At the r2SCAN meta-GGA level, CaZn2In (space group Pmma) shows an Im ε$_{inter}$ at ħω = 0.5 eV of 39, an Im ε$_{inter}$ at ħω = 0.75 eV of 36, an Im ε$_{inter}$ at ħω = 1 eV of 33, an Im ε$_{inter}$ at ħω = 1.25 eV of 33, an Im ε$_{inter}$ at ħω = 1.5 eV of 34 and an Im ε$_{inter}$ at ħω = 2 eV of 25. According to r2SCAN meta-GGA, Mg$_{6}$Pt (space group Cmcm, no. 63) has an Im ε$_{inter}$ at ħω = 3 eV of 5.3 and an Im ε$_{inter}$ at ħω = 5 eV of 2.3.